First-principles data

Within AM05, NaLiV4O8 (F-43m) (on the lattice of NaLiTi4O8) is found to have a DOS within ~0.4 eV of E$_{F}$ of 0.759 states/eV per atom, a spin polarization P close to the Fermi level of 89.86 % and a largest single-site spin moment (m$_{max}$) of 1.436 μ_B.